Calculated properties

Compound, Space group, Theory, Optical birefringence, Refractive index
I3 Tl1, C2/m, "r2SCAN, of the electrons alone, at long wavelengths", 2.580, 3.164